Simulation summary

## one Cu adatom on free-standing monolayer 1T-PtSe<sub>2</sub> with one Pt vacancy
RPBE on r2SCAN+rVV10 geometries results
remark: not checked against measurements; may not be converged; a trap on the path costs more to leave; from below, a trap on the path costs more to leave; leaving the opening costs more
penetration barrier from below, relative to the landing site: 0.90 eV

## A-type lanthanum oxide, lanthanum-site strontium, net magnetization 1 μB (q = 0), 0 μB (q = -1)
HSE06 results
remark: the same atoms are lower as another defect; the host also self-traps holes; from an extrapolated curve; such barriers missed their lab check, and real ones can be far lower
hole capture barrier E<sub>b</sub> (classical, CCD, initial charge state q = -1): 0.07 eV
hole capture barrier from Marcus theory (initial charge state -1): 0.07 eV

## amorphous In-Zn mixed oxide with a molar In-to-Zn ratio of 1:2, O atom (bonded to 4 Zn; to 1 In and 3 Zn without the defect; 2.72 Å from the defect) at interstitial H (charge -1; as a hydroxyl; nearest metals Zn at 2.5 Å, Zn at 2.6 Å, Zn at 2.7 Å, Zn at 2.8 Å and Zn at 2.9 Å)
r²SCAN results
remark: such values missed their lab check; a learned potential made the glass; it may ionize in a larger cell; metals trap two of the electrons, and in HSE06 such forms are almost never as stable as charge +1; includes a lasting rearrangement of the glass; the sign means little, as η is near 1
¹⁷O quadrupole coupling C_Q (eQV_zz/h): 3.35 MHz
electric field gradient asymmetry parameter: 0.91

## amorphous In-Ga-Zn oxide (In:Ga:Zn = 4:1:1), O atom (bonded to 1 In, 1 Ga and 1 Zn at 1.85 to 2.13 Å), defect-free, quenched sample 6
r²SCAN results
remark: such values missed their lab check; a learned potential made the glass
¹⁷O quadrupole coupling C_Q (eQV_zz/h): 4.24 MHz
electric field gradient asymmetry parameter: 0.44

## gaseous BHMe2, name: dimethylborane
binary-encounter-Bethe (BEB) theory on G0W0 levels//ωB97X-D3(BJ) results
remark: not checked against measurements
electron collisional ionisation rate coefficient in a Maxwellian plasma with kT_e = 2 eV: 1.2e-16 m³/s
electron collisional ionisation rate coefficient in a Maxwellian plasma with kT_e = 3 eV: 1.3e-15 m³/s
electron collisional ionisation rate coefficient in a Maxwellian plasma with kT_e = 5 eV: 1e-14 m³/s
electron collisional ionisation rate coefficient in a Maxwellian plasma with kT_e = 10 eV: 5.8e-14 m³/s

## wet chemical oxidation of the Si-Si bond of SiH(SiH<sub>3</sub>)<sub>2</sub>-SiH<sub>3</sub> (Si cluster model) with aqueous H<sub>2</sub>O<sub>2</sub>, 2 additional explicit water molecules, 1 M etchant, stepwise oxidation
DLPNO-CCSD(T)/CBS//B3LYP-D4 plus ωB97M-V/SMD solvation results
remark: this method missed its lab check
free energy of the pre-reaction complex with respect to the isolated reactants at 25 °C: 29.7 kJ/mol
Gibbs free energy of the first transition state (Si-O bond formation) relative to the separated reactants at 25 °C: 132.4 kJ/mol
free energy of the intermediate before bond cleavage with respect to the isolated reactants at 25 °C: 120.5 kJ/mol
TS2 free energy relative to the sum of the isolated reactants (Si-O forms as Si-Si and O-O break with H transfer, T = 25 °C): 135.3 kJ/mol
relative free energy of the product complex (PC) at 25 °C, with the sum of the isolated reactants set to zero: -461.6 kJ/mol

## otherwise uncovered (10-10) surface of GaN, reaction SiH2Cl2(g) + NH2* → NH(SiH2Cl)* + HCl(g) (exchange with a surface group; the two bonds swap partners) at a surface Ga atom, with an H-terminated N neighbour, 1.32 nm² supercell
HSE06-D3(BJ)//r2SCAN+rVV10 results
remark: not checked against measurements
ΔE<sub>ads</sub> before reaction (negative if bound): -1.29 eV
reaction energy ΔE, separated reactants → separated products: -0.54 eV
ΔE<sub>rxn</sub> from the separated reactants to the adsorbed products, prior to desorption: -0.87 eV
energy cost of desorbing the gaseous product from the surface: 0.33 eV

## α-cristobalite SiO2(101) with 4.9 single silanols per nm², etch step (*O)SnF3 + H2O(g) → *OH + SnF3(OH)(g) (H2O breaking the last Sn-O back bond; once the site has reacted with 2 HF; Sn in place of the reacting Si atom; the site also has a dative bond to *OH), 1.63 nm² cell
transition-state theory on HSE06-D3(BJ)//r2SCAN+rVV10 results
remark: r2SCAN+rVV10 missed its lab check on barriers; a higher saddle may lie on the way; other bonds change too; the products lie above the transition state; the saddle may be that of another motion
log10(r/s⁻¹) for barrier crossing per vacant site from the gas at 1 Torr and 250 °C: 2.7
log10(r/s⁻¹) for barrier crossing per vacant site from the gas at 1 Torr and 600 °C: 2.7
log10 of the rate constant in s⁻¹ for reaction from the adsorbed state at 25 °C: -0.2
log10 of the rate constant in s⁻¹ for reaction from the adsorbed state at 250 °C: 6.0
log10 of the rate constant in s⁻¹ for reaction from the adsorbed state at 600 °C: 9.3

## β-gallium oxide, gallium-site rhenium, 4-coordinate Ga site, mean Ga–O bond length 1.84 Å, spin-only moments 0 μB (charge +4) and 1 μB (charge +3), charge +3 in a higher-lying local minimum
HISS results
remark: the host also self-traps holes; such values missed their lab check
vertical hole photoionization energy of the defect in charge state +4: 3.16 eV

## an As dangling bond (backed by one As, one Ga and one In) near the interface of Al2O3 on As-terminated In0.5Ga0.5As(001), 1.4 Å into the In0.5Ga0.5As from interface 2, the lower As-terminated (001) face of In0.5Ga0.5As against Al2O3, total charge 0, reaction: among the atoms of As-H + HCl, a step that breaks As-H, As-H and Ga-As and forms As-As and H-H
r²SCAN results
remark: one path at one site in one model; a more direct path may be much lower; only H's modes are counted, with one too many at the saddle; not checked against measurements
vibrational zero-point term in the forward activation barrier for ¹H: -0.074 eV
ZPE correction to E<sub>a</sub>,fwd with D in place of H: -0.053 eV
zero-point energy correction to the reverse barrier for hydrogen: -0.033 eV
ΔZPE‡_rev (D): -0.024 eV
zero-point energy correction to the reaction energy, with hydrogen: -0.041 eV
ZPE correction to the reaction energy (D): -0.029 eV

## reaction Ir(C2H4)2(acac)(g) + 7/2 O2(g) → Ir(s) + 9 CO(g) + 15/2 H2(g), acac: acetylacetonate
optB88-vdW//rev-vdW-DF2 results
remark: this method missed its lab check, putting depositions too far uphill
reaction energy without zero-point or thermal corrections: -3.25 eV
ΔG<sub>rxn</sub> (200 °C, each gas at 1 bar): -13.16 eV
ΔG<sub>rxn</sub> (300 °C, each gas at 1 bar): -14.84 eV
ΔG<sub>rxn</sub> (400 °C, each gas at 1 bar): -16.52 eV

## sp²-bonded a-BN with one extra Ge atom, total charge +2, E<sub>F</sub> halfway between the band edges, sample mean over cells with the metal at each cell's lowest-energy site
HSE06 on r2SCAN geometries results
remark: not checked against measurements; the glass is a bond-switching model; the glass settled further in some cells
solution energy referenced to the isolated Ge atom: -3.10 eV

## V_O defect in amorphous In-Ga-Zn oxide, In/Ga/Zn = 1/4/1, independent structural model 6 with 174 atoms
HISS + transition-state theory with r2SCAN prefactors results
remark: a learned potential made the glass; not checked against measurements; corrected for the glass's own relaxation
log10(D [cm²/s]) (q = +2, T = 100 °C): -28.7
log10(D [cm²/s]) (q = +2, T = 200 °C): -23.1

## Ge(110), with one H on each top Ge atom, etch step F2(g) → 2 F (together on the site's own Ge), with the surface's Ge-Ge (the named bond) and Ge-F parted, and Ge-F formed (the first reaction of F2 near the Ge-Ge back bond of (*Ge)(*GeH)2GeF), 1.36 nm² cell
r2SCAN+rVV10 results
outward supercell dipole with surface-bound products minus that of the starting surface: -0.38 e Å

## diffusion of the pair of substitutional As and a vacancy on Si sites along the Σ3 (112)[1-10] symmetric tilt grain boundary in diamond-cubic Si, in the 0 charge state
r²SCAN results
remark: not checked against measurements
segregation energy with respect to the identical defect in bulk silicon (negative = favourable): -0.78 eV

## bimolecular gas-phase exchange InH<sub>2</sub>F + BH<sub>3</sub> → InH<sub>3</sub> + BH<sub>2</sub>F
CCSD(T)//ωB97X-D3(BJ) results
remark: not checked against measurements
reaction enthalpy ΔH<sub>r</sub> (298 K): -69.7 kJ/mol